{"compound": "zinc blende Si0.5Ge0.5", "system": "strained +2.25% in shear between [110] and [001]", "method": "PBEsol", "calculated minimum direct band gap [eV]": 1.485}
{"compound": "CdSnO2", "system": "sheet, on the lattice of PbSnO2", "method": "HSE06@PBE", "calculated minimum direct band gap [eV]": 2.133}